Computed values

## orthorhombic Ta2Te2O11 (Imm2)
DFT-r2SCAN results
total magnetic moment per atom: 0.00 Bohr magnetons per atom

## trigonal La5Sm3O12 (P3m1)
DFT-HSE06 results
volume per atom: 15.7 Å³ per atom

## cubic BaSi2Te5 (Fd-3m)
DFT-r2SCAN results
total magnetic moment per atom: 0.00 Bohr magnetons per atom

## monoclinic Mn3In2Cl8 (C2/m)
r2SCAN+rVV10 results
shear modulus μ: 9 GPa
Young's modulus: 24 GPa

## monoclinic CaMgCd2S4 (Pc)
DFT-HSE06 results
total magnetic moment per atom: 0.00 Bohr magnetons per atom

## NbSiAs (P4/nmm)
DFT-r2SCAN results
bulk modulus B0: 160 GPa

## monoclinic Ta4RhPt7 (C2)
DFT-r2SCAN results
density: 19.32 g/cm³
E_compound − E_competing phases: 23 meV atom⁻¹
cohesive energy Ec: 7.19 eV per atom
total DOS at the Fermi energy: 0.48 per eV per atom

## monoclinic Ce7Y2Pt2Pa2O24 (Cm)
DFT-HSE06 results
theoretical energy gap: 2.24 eV